Simulation summary

Crystal  Space group  Case  Functional  Remark  Result
bixbyite In2O3  Ia-3, no. 206  magnesium replacing indium complexed with a vacancy on the indium sublattice (Mg_In–V_In), In sites with 6 O ligands, mean bond length 2.18 Å, and 6 O ligands, mean bond length 2.19 Å, net spin moment 3 μB when the charge is +1 and 2 μB when it is 0  HISS  the same atoms are lower as another defect; such values missed their lab check  reorganisation energy λ for q = +1, starting at the q = 0 equilibrium geometry 1.18 eV; S_HR in charge state +1, from the geometry of charge state 0 37; effective phonon frequency ħΩ for charge state +1 in the +1/0 configuration coordinate diagram 28 meV; reorganisation energy λ for q = 0, starting at the q = +1 equilibrium geometry 1.25 eV; S_HR in charge state 0, from the geometry of charge state +1 36; effective phonon frequency ħΩ for charge state 0 in the +1/0 configuration coordinate diagram 31 meV
wurtzite ZnO  -  phosphorus replacing oxygen (P_O), spin state with total moment 0 μB for defect charge +5 and 1 μB for defect charge +4, metastable form of the defect at charge +5  DD-r2SCAN  it has rearranged away from the named sites; the same atoms are lower as another defect; one charge is never the lowest (negative U); an unsure charge correction; from an extrapolated curve; such values missed their lab check  reorganisation energy λ for q = +4, starting at the q = +5 equilibrium geometry 1.17 eV; S_HR in charge state +4, from the geometry of charge state +5 57